DFT results

* ScGaAl2O6 (space group R3): MACE-MPA-0+D3(BJ) (machine-learned potential) incompressibility 211 GPa
* LiMg7 (space group Im-3m): GGA-PBEsol incompressibility 35 GPa
* HgReO3 (space group Pm-3m): GGA-PBE incompressibility 214 GPa
* Ni3ZnPt2 (space group C2/m): PET-OMat-S (machine-learned potential) incompressibility 198 GPa